First-principles data

zincblende gallium arsenide, nearest-neighbor Si_Ga–O_As pair, charge -1, spin 1/2, about Cs symmetry
functional: PBEsol on HSE06 geometries
remark: this charge is never the stable one; not a gapped ground state in this method
total spin population on the As atoms: 0.41 electrons
total spin population on the Ga atoms: 0.56 electrons
total spin population on the O atoms: 0.02 electrons
total spin population on the Si atoms: 0.00 electrons

wurtzite gallium nitride (space group No. 186), nearest-neighbor Fe_Ga–As_N pair, charge +2, spin 5/2, about Cs symmetry
functional: HSE
remark: a state with opposed spins is lower; not HSE06's ground state
total spin population on the As atoms: 0.17 electrons
total spin population on the Fe atoms: 3.67 electrons
total spin population on the Ga atoms: 0.16 electrons
total spin population on the N atoms: 1.00 electrons